With r2SCAN, we obtain for the (001) surface of Y6As3PSe2 (space group C2/m) (ending in Y over Se) an E_vac − E_F of 3.37 eV.